- Mg2ZnGa2 in I4/mmm: r²SCAN, for the best-conducting or the mean polarisation E_pl of the lowest plasmon mode (best-conducting or average polarization) 12.92 eV